Crystal	Case	Theory	Remark	Core-level B 1s binding-energy shift (relative to the perfect crystal) [eV]	Initial-state part of the B 1s shift (relative to the perfect crystal) [eV]	Final-state (screening) part of the B 1s shift (relative to the perfect crystal) [eV]
c-boron nitride	complex of silicon replacing boron and carbon replacing nitrogen, charge 0, atom: B with 1 C at 1.55 Å and 3 N at 1.56 to 1.59 Å, 1.5 Å from the defect	r2SCAN ΔSCF	such values missed their lab check, which had only other elements	-1.08	-0.96	-0.12